First-principles data

At the LDA level, polar orthorhombic (Pca21) ZrO2 with Gd on 12.5% of the cation sites, Ge on 6.25% of the cation sites and compensating vacancies on 3.12% of the O sites (stress-free, one quasi-random Zr26Gd4Ge2O62 cell, single domain, axis 1 the long one and 3 along the polarization as counted from fluorite) (remark: not checked against measurements; the polar phase is strongly distorted; functionals disagree widely) shows a piezoelectric charge constant d33 of -3.7 pm/V and a substrate-clamped piezoelectric response d33,f along c of -3.24 pm/V. According to LC-ωPBE-D3(BJ)/SMD//B3LYP-D4, Si–O scission (cluster: Si(OSiH3)(CH3)2-OSiH3, model for: low-k OSG, etchant: aq. OH⁻) (3 further explicit waters, etchant at 1 mol/L, associative path) (remark: this method missed its lab check) has a Gibbs energy of activation at 25 °C taken as the largest increase from the reactants or any preceding minimum of 72.9 kJ/mol and a per-bond log10 TST rate (rate in s⁻¹) for 1 M etchant at T = 25 °C of 0.0. According to ωB97M-V//ωB97X-D3(BJ), the gas-phase dissociation MoO2Me → Mo(O)Me + O (remark: not checked against measurements) has an energy required to break the bond at T = 0 K of 6.36 eV. At the r2SCAN level, Br trapped at a vacancy in W (Im-3m) (vacancies in equilibrium, under 1 bar each of HBr and H2, if no compound forms) (remark: not checked against measurements) shows a log10 of the equilibrium concentration of dissolved Br in atoms per host atom at 100 °C of -78.8, a log10 of the equilibrium concentration of dissolved Br in atoms per host atom at 400 °C of -45.5 and a log10 of the equilibrium concentration of dissolved Br in atoms per host atom at 800 °C of -30.0. According to ωB97M-V//ωB97X-D3(BJ), ion-pair production in the gas phase (e + Ga(O2CH)2 → Ga(O2CH)⁺ + O2CH⁻ + e) (remark: not checked against measurements) has a 0 K thermochemical threshold energy of 8.18 eV. At the CCSD(T)//ωB97X-D3(BJ) level, Ir(acac)(CO) + H2 → IrH2(acac)(CO) (oxidative addition, gas phase) (acac: acetylacetonate) (remark: the same calculation in ωB97M-V missed its lab check on transition metals' reaction enthalpies) shows a ΔH_rxn at 298 K of -203.8 kJ/mol. At the r²SCAN+rVV10 level, W(NtBu)2(NMe2)2 adsorbed on bare cubic TaN(100), distorted (coverage 0.65 per nm², reacted: split into WC10H24N3 (on N and Ta) and C2H6N (on Ta), 1 W-N bond opened) (remark: this method missed its lab check; the thin slab distorts; the surface is metastable, as it has a lower form; other products may be lower) shows an energy of reactive adsorption from the gas phase, negative for exothermic adsorption of -5.26 eV. At the r²SCAN+rVV10 level, a surface Ta atom (bonded to 10 Ta, and to 2 Cl and Al of the adsorbate; 0.2 Å above the adsorbate-free surface's top heavy atom) beside reacted AlCl3 (split into Al (on Ta) and 3 × Cl (on Ta)) on pristine tantalum (110) substrate (coverage 0.81 per nm²) (remark: other products may be lower) shows a shortest Ta–Ta bond length of 2.87 Å, a largest bond length d(Ta–Ta) of 3.44 Å, a Ta–Cl(ads) bond length of 2.63 Å and a Ta–Al(ads) bond length of 3.03 Å.